Computed values

* amorphous InGaO_x (In/Ga = 1/5), Ga atom (bonded to 4 O at 1.82 to 1.90 Å) (the higher in coupling of 2 such), defect-free, quenched sample 7: LAK on r2SCAN geometries (remark: such values missed their lab check; a learned potential made the glass) ⁷¹Ga NMR quadrupolar coupling parameter C_Q 22.9 MHz